r2SCAN meta-GGA predicts that Ru(CO)2(CN)2 [No. 166] has a formation energy from the elements of -0.3 eV/atom. r2SCAN+rVV10, with faces that a learned potential relaxed and DFT didn't predicts that LaPtGa [No. 62] has a formation energy of a 5 nm nanoparticle from MLIP-relaxed slabs (no DFT relaxation) of -0.893 eV/atom. r2SCAN meta-GGA gives Zn2Ti4N3 [No. 164] a crystal density of 5.77 g/cm3, a signed distance to the hull of all other phases (positive above) of 33 meV atom⁻¹, an energy of cohesion of 5.37 eV/atom and a total density of states (TDOS) at EF of 0.43 per eV per atom. r2SCAN meta-GGA gives FeRuIrGe [No. 129] a bulk elastic modulus of 241 GPa. r2SCAN meta-GGA gives YBi2Cu3O3Se3 (302) [No. 59] a work function of 3.8 eV. r2SCAN+U+rVV10 gives Cu3O2(BO3) [No. 14] a net spin moment of 0.0 μB per atom. r2SCAN meta-GGA gives Ba2Ca3Si2N6 [No. 15] a calculated VBM–CBM gap of 2.2 eV. r2SCAN+U predicts that NiGe7V8O32 [No. 42] has a crystal density of 5.33 g/cm3 and a signed distance to the hull of all other phases (positive above) of 21 meV atom⁻¹.